Computed values

[PBEsol ΔSCF on r2SCAN+rVV10 geometries] adsorbate-free W (110) facet, surface W atom (bonded to 10 W, and to Cl of the adsorbate; level with the adsorbate-free surface's top heavy atom; one of 4 alike) beside reacted AlCl3 (split into AlCl (on W) and 2 × Cl (on W)), 0.88 nm⁻² coverage (remark: its lab check passed, but had no case like this; other products may be lower): binding energy of the W 4f7/2 photoemission line (zero at the Fermi level, calibrated using one measured line) = 31.26 eV, binding energy offset of the tungsten 4f7/2 photoemission peak from the substrate's own peak = -0.13 eV